formula, system, method, remark, molecular ΔE_ads (negative for binding) [eV]
pristine (100) surface of TiN, "MoO2Cl2 adsorbed on a full inhibitor layer of acetic acid (bound by AcOH → C2H3O2* + ½ H2; 5.6 per nm²), in-plane cell area 1.78 nm²", rev-vdW-DF2//r2SCAN+rVV10, "not checked against measurements; the adsorbed precursor is ionized, so this holds only at about one per cell", -0.61
bare W(110) slab, "tricarbonyl(trimethylenemethane)ruthenium adsorbed on a full inhibitor layer of 3-hexyne (bound by hexyne → C6H9* + ½ H2; 3.4 per nm²), less one molecule per cell,, in-plane cell area 1.48 nm²", rev-vdW-DF2//r2SCAN+rVV10, not checked against measurements, -0.76